DFT results

the activated complex for boron diffusion into the (100) face of copper (1.7 B atoms/nm², between its most stable site up to 2.15 Å deep and that 2.15 to 4.3 Å deep) was studied in rev-vdW-DF2 (remark: a whole plane shifted sideways, so it may depend on the slab's size), where its max. host atom displacement equals 0.82 angstrom and its host-lattice strain energy equals 1.32 eV.
F in a subsurface interstitial site of stepped Ir(211) (1.4 F atoms/nm², most stable site 2.15 to 4.3 Å deep) was studied in rev-vdW-DF2 (remark: metastable, as a structure with a displaced host atom lies over 1 eV lower), where its max. host atom displacement equals 0.44 angstrom and its host-lattice strain energy equals 3.62 eV.
Within rev-vdW-DF2, the activated complex for fluorine diffusion into the (100) face of molybdenum (1.3 F atoms/nm², between its most stable site on the surface and that up to 2.15 Å deep) is found to have a max. host atom displacement of 0.69 angstrom and a host-lattice strain energy of 2.31 eV.
Within rev-vdW-DF2, subsurface interstitial Si under the Ru(10-11) surface (1.5 Si atoms/nm², most stable site 2.15 to 4.3 Å deep) (remark: metastable, as a structure with a displaced host atom lies over 1 eV lower) is found to have a max. host atom displacement of 0.99 angstrom and a host-lattice strain energy of 5.90 eV.
subsurface fluorine occupying an interstitial position in Pd(111) (the most weakly bound atom of an adsorbed layer of 5.0 F atoms/nm² (3 per cell), with the others left on the surface, most stable site 2.15 to 4.3 Å deep) was studied in rev-vdW-DF2 (remark: a host atom moved far off its site), where its maximum displacement d_max of any host atom in response to all F in the supercell equals 1.46 angstrom and its substrate deformation energy per supercell caused by all its F atoms equals 2.42 eV.
Within rev-vdW-DF2, atomic H on the N-terminated ε-TaN(10-11) surface (1.2 H atoms/nm², most stable site) is found to have a max. host atom displacement of 0.04 angstrom and a host-lattice strain energy of 0.05 eV.
Within rev-vdW-DF2, δ-Ni2Si(100), Ni termination, with C in a subsurface interstitial site (axes b < a < c, 1.9 C atoms/nm², most stable site 2.15 to 4.3 Å deep) is found to have a max. host atom displacement of 0.29 angstrom and a host-lattice strain energy of 0.72 eV.
subsurface interstitial S under the TiN(100) surface (1.4 S atoms/nm², most stable site 2.15 to 4.3 Å deep) was studied in rev-vdW-DF2 (remark: a host atom moved far off its site; metastable, as a structure with a displaced host atom lies over 1 eV lower), where its max. host atom displacement equals 1.40 angstrom and its host-lattice strain energy equals 6.30 eV.
the F adatom on Ti(0001) (1.9 F atoms/nm², most stable site) was studied in rev-vdW-DF2 (remark: magnetic, but relaxed without spin), where its max. host atom displacement equals 0.09 angstrom and its host-lattice strain energy equals 0.05 eV.
TiSi2(131) (C54 structure) with mixed Si/Ti termination and subsurface interstitial B (axes a < b < c, 1.4 B atoms/nm², most stable site up to 2.15 Å deep) was studied in rev-vdW-DF2, where its max. host atom displacement equals 0.92 angstrom and its host-lattice strain energy equals 0.79 eV.
the transition state for S penetration into the Si-terminated NiSi2(111) surface (2.0 S atoms/nm², between its most stable site on the surface and that up to 2.58 Å deep) was studied in rev-vdW-DF2 (remark: the saddle leads to a state with a displaced host atom), where its max. host atom displacement equals 1.59 angstrom and its host-lattice strain energy equals 2.94 eV.
the transition state for diffusion of O into the Si-terminated tetragonal MoSi2(112) surface (the most weakly bound atom of an adsorbed layer of 9.7 O atoms/nm² (8 per cell), with the others left on the surface, between its most stable site up to 2.15 Å deep and that 2.15 to 4.3 Å deep) was studied in rev-vdW-DF2 (remark: the layer reconstructs the surface, and other reconstructions may be lower), where its maximum displacement d_max of any host atom in response to all O in the supercell equals 1.37 angstrom and its substrate deformation energy per supercell caused by all its O atoms equals 6.31 eV.
the activated complex for nitrogen diffusion into the (110) face of tungsten (the most weakly bound atom of an adsorbed layer of 10.5 N atoms/nm² (6 per cell), with the others left on the surface, between its most stable site on the surface and that up to 2.15 Å deep) was studied in rev-vdW-DF2 (remark: the saddle leads to a state with another adatom moved), where its maximum displacement d_max of any host atom in response to all N in the supercell equals 0.72 angstrom and its substrate deformation energy per supercell caused by all its N atoms equals 3.33 eV.
interstitial O in the subsurface of Al-terminated Al3Ta(110) (1.4 O atoms/nm², most stable site 2.15 to 5 Å deep) was studied in rev-vdW-DF2, where its max. host atom displacement equals 0.21 angstrom and its host-lattice strain energy equals 0.54 eV.
Within rev-vdW-DF2, O/TiSi(210) (Si–Ti-terminated surface) (axes b < c < a, 1.0 O atoms/nm², most stable site) is found to have a max. host atom displacement of 0.19 angstrom and a host-lattice strain energy of 0.23 eV.
Within rev-vdW-DF2, the transition state of nitrogen in-diffusion at the Si–Ti-terminated Ti5Si3(0001) surface (the most weakly bound atom of an adsorbed layer of 4.2 N atoms/nm² (2 per cell), with the others left on the surface, between its most stable site up to 2.15 Å deep and that 2.15 to 4.3 Å deep) is found to have a maximum displacement d_max of any host atom in response to all N in the supercell of 0.24 angstrom and a substrate deformation energy per supercell caused by all its N atoms of 0.68 eV.